Computed values

r2SCAN+rVV10 gives a Ru atom (in C5H5O3Ru; bonded to 3 C, and to 2 O of the surface) of the adsorbed product of the step O-Ru(C5H5)* + O3 → O-Ru(C5H5O3)* (earlier: RuCp2 binds at O-H and loses Cp as CpH) on (101)-oriented α-cristobalite SiO2 with a single-silanol surface concentration of 4.9 × 10¹⁴ cm⁻² (coverage 0.61 per nm²) (remark: the product may have lower forms) a length of the shortest ruthenium–carbon bond of 2.07 angstrom, a Ru-C bond length (max) of 2.14 angstrom, a shortest Ru(adsorbate)–O(surface) bond length of 2.03 angstrom, a Ru-O bond length to surface (max) of 2.38 angstrom and a z − z(top heavy atom of the adsorbate-free surface) of 1.0 angstrom.